DFT results

At the GGA-PBEsol level, Na2ZnSiSe2S2 [C2] shows a CBM effective mass of 0.24 mₑ.